DFT results

Within PBEsol, an aluminum dopant on a nickel site (AlNi) (site 4 of 4) in Fe2 Ni9 Pt1 (Cmmm, No. 65) (dopant: Al, 5.56%) is found to have a density of states within about 0.4 eV of the Fermi level of 1.075 states/eV per atom, a spin polarisation near the Fermi level of -44.56 %, a net spin moment of the cell of 20.73 μB and a largest spin moment on one atom of 2.748 μB. Within LDA, a bismuth dopant on a tin site (BiSn) (site 1 of 2) in Ag2 Cu3 Ni1 Sn2 (Amm2, No. 38) (dopant: Bi, 12.5%) is found to have a density of states within about 0.4 eV of the Fermi level of 0.373 states/eV per atom.